Compound	Symmetry	System	Theory	Remark	Surface energy γ [J m-2]
BaInNbO₆Sr(311) surface	F4̄3m	-	r2SCAN meta-GGA	-	1.23
auricupride (AuCu₃)	-	(111) facet	r2SCAN meta-GGA	-	1.33
Pd₂Pt₃Sr(101̄1) surface	P6/mmm	-	DFT (PBEsol)	-	1.74
AlNO₂Zn₂(130) surface	Cmc2₁	-	r2SCAN meta-GGA	-	1.51
AlI₃Rb(111̄) surface	P2₁/c	-	r2SCAN+rVV10	perhaps lowered by a distortion	0.17
Bi₁₆O₄₀S₇Ti(011̄) surface	P1	-	r2SCAN meta-GGA	-	0.49
Nb₂Ti(001) surface	Cmcm	-	DFT (PBEsol)	-	2.10
Hg₃Mg₈Se₁₂Sn(111̄) surface	P1	-	r2SCAN meta-GGA	-	0.39
CuSb₃Ti₂(110) surface	P4̄m2	-	r2SCAN meta-GGA	-	0.63
CoNd₂Sb₄(001) surface	P4̄m2	-	r2SCAN+rVV10	-	1.00
AlCl₈W(101) surface	Cmcm	-	r2SCAN meta-GGA	-	0.03
La8Ti7Sb8SiO48	P312	(0001) surface	r2SCAN meta-GGA	-	1.28
InY₄Zn₃(112̄0) surface	R3̄m	-	r2SCAN meta-GGA	-	1.12
AlCo₂Tb₂(112) surface	Immm	-	r2SCAN meta-GGA	-	1.31
antiperovskite AlLa₃N(110) surface	-	-	r2SCAN meta-GGA	-	0.98
BFeTa(202̄1) surface	P6̄2m	-	r2SCAN meta-GGA	-	3.39